DFT results

| crystal | symmetry | system | theory | remark | result |
|---|---|---|---|---|---|
| intermetallic Ti₂NbSn | P4₂/mmc | Hf_Nb center, 1 in 8 | SOGGA11 | doubtful: it includes the strain energy of another functional's geometry | substitution energy E_sub -0.04 eV |
| palladium silver telluride (Pd₃AgTe) | P2₁/m | (010) facet, 7.1 Å film | WC | - | D(E) averaged from about 0.2 eV below to about 0.2 eV above E_F 0.568 states/eV per atom |
| intermetallic Ag₃Zn₃In(0001) surface | P6₃/m | 7.0 Å film | HSE12s | doubtful: it includes the strain energy of another functional's geometry | γ_surf 0.67 J m⁻² |
| MgMoN2 | P63/mmc | Ge substituting for Mo, 12.5% Ge | HSE06 | - | computed maximum bandgap in the neighbourhood of the Fermi energy 0.940 eV; computed energy gap between occupied and unoccupied states 0.114 eV |
| titanium gold nitride (Ti₃AuN) | Cmcm | - | MS0 | - | D(E) averaged from about 0.4 eV below to about 0.4 eV above E_F 0.683 states/eV per atom |
| Heusler GaNi₂V | - | - | HSE06 | doubtful: it includes the strain energy of another functional's geometry | ΔH_f -0.32 eV atom⁻¹ |
| gadolinium oxide (Gd₂O₃) | - | slab model of the (112̄0) surface, about 7 Å thick | HISS | - | CBM depth below vacuum 1.17 eV |
| intermetallic La₃Ag₂Al₄ | - | slab model of the (001) surface, about 8 Å thick (on the ordered crystal's own axes), with In for the outermost Al | PBEsol | - | vacuum work function 3.51 eV |
| zirconium nickel silicide (ZrNi₂Si₂) | I4/mmm | - | r2SCAN+rVV10 | - | D(E) averaged from about 0.4 eV below to about 0.4 eV above E_F 0.581 states/eV per atom |
| O₆PbReSrZn | I4̄ | - | SevenNet-l3i5 (machine-learned potential) | - | mean atomic volume 13.0 A^3/atom |
| intermetallic MnFeGa(110) surface | I4mm | 3.7 Å film | HSE06 | - | computed bandgap 0.00 eV |
| Ba2ZrTaO6 | Fm-3m | - | PBEsol | - | mean atomic volume 14.0 A^3/atom |
| calcium rhodium germanide (CaRhGe₃) | I4mm | Zr_Ca center, 1 in 5 | HSE06 | - | substitution energy E_sub 0.56 eV |
| MgSc3Au2 | P4/mmm | (101) surface, 13.0 Å film | LDA | doubtful: it includes the strain energy of another functional's geometry | γ_surf 1.48 J m⁻² |
| AlAsGaSb(100) surface | Pmm2 | 18.8 Å film | PBEsol | - | γ_surf 0.65 J m⁻² |
| ZrO2 | - | (110) film, about 7 Å thick | HSE06 | - | computed E_g (direct) 5.318 eV |
| intermetallic Ta₂NbWRu₂ | Cmmm | V_Ta (q = 0) center, 24-atom cell, from the pure elements | AM05 | doubtful: it includes the strain energy of another functional's geometry | formation energy E_f 3.09 eV |
| cesium zinc arsenide (CsZnAs) | P6̄m2 | - | PBEsol | - | ΔH_f -0.42 eV atom⁻¹ |
| K2VBr6 | C2/m | (001) surface, 5.9 Å film | r2SCAN | - | γ_surf 0.08 J m⁻² |
| Ga₂Ge₃O₁₅Sc₄ | Cc | - | MACE-MPA-0 (machine-learned potential) | - | ΔH_f -2.64 eV atom⁻¹ |
| intermetallic Y₂Al | Pnma | - | PBEsol | - | mean atomic volume 25.6 A^3/atom |
| zinc bromide (ZnBr₂) | - | V_Zn (q = 0) center in a sheet, 36-atom cell, Zn-rich | LDA | doubtful: it includes the strain energy of another functional's geometry | formation energy E_f 4.47 eV |
| Cu3AsSe4 | P-43m | Br substituting for Se, 1 in 16 | optPBE-vdW | - | D(E) averaged from about 0.4 eV below to about 0.4 eV above E_F 0.470 states/eV per atom |
| intermetallic ScMo₂Al₄ | I4/mmm | - | rVV10 | - | computed bandgap 0.00 eV |